DFT results

MACE-MPA-0 (machine-learned potential) gives SrMg2As2O8 (P-3) a C44 of 18.84 GPa, a Hill-averaged Poisson ratio of 0.338, a longitudinal wave velocity of the polycrystalline aggregate of 5.470 km/s, a speed of sound (shear waves, polycrystal) of 2.706 km/s and a θD^el of 356.6 K.
PET-MAD-S 1.6 (machine-learned potential) predicts that tetragonal GeSe2 (I-42d) (same cell size and shape as GeS2) has a C44 of 36.85 GPa, a Hill-averaged Poisson ratio of 0.310, a longitudinal wave velocity of the polycrystalline aggregate of 3.406 km/s, a speed of sound (shear waves, polycrystal) of 1.787 km/s and a θD^el of 205.4 K.
MACE-MPA-0 (machine-learned potential) gives RuCo3CuAl3 (P4mm) a C44 of 109.5 GPa, a Hill-averaged Poisson ratio of 0.294, a longitudinal wave velocity of the polycrystalline aggregate of 6.467 km/s, a speed of sound (shear waves, polycrystal) of 3.492 km/s and a θD^el of 500.5 K.
As measured, NaAlSiO4 (nepheline, P63) has a Poisson's ratio of 0.24 (natural mineral, Vishnevya Mts). SevenNet-l3i5 (machine-learned potential) gives tetragonal NaAlSiO4 (I-4) a C44 of 39.01 GPa, a Hill-averaged Poisson ratio of 0.244, a longitudinal wave velocity of the polycrystalline aggregate of 6.491 km/s, a speed of sound (shear waves, polycrystal) of 3.777 km/s and a θD^el of 520.2 K.
MACE-MPA-0 (machine-learned potential) predicts that CoRh2Pd2 (I4/mmm) has a C44 of 118.3 GPa, a Hill-averaged Poisson ratio of 0.310, a longitudinal wave velocity of the polycrystalline aggregate of 5.334 km/s, a speed of sound (shear waves, polycrystal) of 2.796 km/s and a θD^el of 385.0 K.
GFN1-xTB (tight binding) gives tetragonal Ti3HfCN3 (P4/mmm) a C44 of 91.36 GPa, a Hill-averaged Poisson ratio of 0.277, a longitudinal wave velocity of the polycrystalline aggregate of 6.864 km/s, a speed of sound (shear waves, polycrystal) of 3.812 km/s and a θD^el of 592.1 K.
PET-OMAD-S (machine-learned potential) predicts that tetragonal Pd5SnGe (P4/mmm) has a C44 of 69.14 GPa, a Hill-averaged Poisson ratio of 0.337, a longitudinal wave velocity of the polycrystalline aggregate of 4.722 km/s, a speed of sound (shear waves, polycrystal) of 2.343 km/s and a θD^el of 312.0 K.
DFT-PBEsol predicts that sudburyite (PdSb) (P6_3/mmc) (remark: doubtful: differences from other cells or methods may come from unequal k-meshes, smearings or other settings) has a C44 of 45.00 GPa.
MACE-MPA-0 (machine-learned potential) predicts that ScMn2Zn4 (I4/mmm) (remark: not the ground state) has a C44 of 36.79 GPa, a Hill-averaged Poisson ratio of 0.242, a longitudinal wave velocity of the polycrystalline aggregate of 4.251 km/s, a speed of sound (shear waves, polycrystal) of 2.480 km/s and a θD^el of 331.0 K.
DFT (r2SCAN) predicts that cubic UGe3 (Pm-3m) has a C44 of 76.21 GPa, a Hill-averaged Poisson ratio of 0.269, a longitudinal wave velocity of the polycrystalline aggregate of 4.402 km/s, a speed of sound (shear waves, polycrystal) of 2.474 km/s and a θD^el of 311.2 K.
PET-OMat-S (machine-learned potential) predicts that Pd3Pt2Ni3 (R3m) has a C44 of 61.21 GPa, a Hill-averaged Poisson ratio of 0.337, a longitudinal wave velocity of the polycrystalline aggregate of 4.640 km/s, a speed of sound (shear waves, polycrystal) of 2.302 km/s and a θD^el of 320.0 K.
PET-MAD-S 1.6 (machine-learned potential) gives Zn3N2 (R-3c) a C44 of 38.92 GPa, a Hill-averaged Poisson ratio of 0.354, a longitudinal wave velocity of the polycrystalline aggregate of 5.764 km/s, a speed of sound (shear waves, polycrystal) of 2.737 km/s and a θD^el of 408.7 K.
PET-OMat-S (machine-learned potential) gives tetragonal V4Mn5 (I4/mmm) a C44 of 91.20 GPa, a Hill-averaged Poisson ratio of 0.282, a longitudinal wave velocity of the polycrystalline aggregate of 6.689 km/s, a speed of sound (shear waves, polycrystal) of 3.688 km/s and a θD^el of 537.6 K.
MACE-MPA-0 (machine-learned potential) gives tetragonal Ba2MnTeO6 (P4/mmm) a C44 of 59.61 GPa, a Hill-averaged Poisson ratio of 0.242, a longitudinal wave velocity of the polycrystalline aggregate of 5.372 km/s, a speed of sound (shear waves, polycrystal) of 3.135 km/s and a θD^el of 421.7 K.
In experiments on unstrained CdSe (P63mc), the Poisson's ratio is 0.37. PET-OMat-S+D3(BJ) (machine-learned potential) gives rhombohedral CdSe (R-3m) (same cell size and shape as CdTe) a C44 of 1.97 GPa and a Hill-averaged Poisson ratio of 0.145.
MACE-MPA-0 (machine-learned potential) gives FePd3 (I4/mmm) a C44 of 101.6 GPa, a Hill-averaged Poisson ratio of 0.329, a longitudinal wave velocity of the polycrystalline aggregate of 4.941 km/s, a speed of sound (shear waves, polycrystal) of 2.496 km/s and a θD^el of 339.7 K.
PET-OMAD-S (machine-learned potential) predicts that rhombohedral In4Al3P6Sb (R3m) has a C44 of 26.49 GPa, a Hill-averaged Poisson ratio of 0.302, a HV (empirical estimate) of 4.603 GPa, a longitudinal wave velocity of the polycrystalline aggregate of 5.103 km/s, a speed of sound (shear waves, polycrystal) of 2.717 km/s and a θD^el of 311.8 K.
PET-MAD-S 1.6 (machine-learned potential) gives rhombohedral KSbSeTe (R3m) a C44 of 18.42 GPa, a Hill-averaged Poisson ratio of 0.266, a longitudinal wave velocity of the polycrystalline aggregate of 3.273 km/s, a speed of sound (shear waves, polycrystal) of 1.849 km/s and a θD^el of 191.3 K.
DFT-PBEsol gives cubic NbMnNiAl (F-43m) a C44 of 103.1 GPa, a Hill-averaged Poisson ratio of 0.358, a longitudinal wave velocity of the polycrystalline aggregate of 6.243 km/s, a speed of sound (shear waves, polycrystal) of 2.935 km/s and a θD^el of 418.5 K.
WC gives tetragonal Rb2GeBr2I2 (I4/mmm) a C44 of -0.87 GPa.
DFT-PBEsol predicts that cubic TiCoP (F-43m) has a C44 of 119.1 GPa, a Hill-averaged Poisson ratio of 0.267, a longitudinal wave velocity of the polycrystalline aggregate of 7.726 km/s, a speed of sound (shear waves, polycrystal) of 4.356 km/s and a θD^el of 613.0 K.
DFT-PBEsol gives trigonal BaFeCoO6 (P312) (at 1.5 gigapascals) a C44 of 37.93 GPa, a largest local magnetic moment (spin contribution) of 1.998 Bohr magnetons, a Hill-averaged Poisson ratio of 0.336, a longitudinal wave velocity of the polycrystalline aggregate of 5.773 km/s, a speed of sound (shear waves, polycrystal) of 2.868 km/s and a θD^el of 408.4 K.
MACE-MPA-0 (machine-learned potential) predicts that rhombohedral Ta6V6PdPt3 (R3) has a C44 of 100.7 GPa, a Hill-averaged Poisson ratio of 0.323, a longitudinal wave velocity of the polycrystalline aggregate of 5.087 km/s, a speed of sound (shear waves, polycrystal) of 2.604 km/s and a θD^el of 346.1 K.
Stillinger-Weber (force field) predicts that Cd2HgZn2Te5 (R3m) (R3m order with 30% unlike pairs) has a C44 of 15.40 GPa, a maximum zone-centre vibrational frequency of the computational cell of 266.3 cm-1, an E − E(R3m order, 20% unlike pairs) of -0.056 meV/atom, a Hill-averaged Poisson ratio of 0.324, a longitudinal wave velocity of the polycrystalline aggregate of 3.396 km/s and a speed of sound (shear waves, polycrystal) of 1.734 km/s.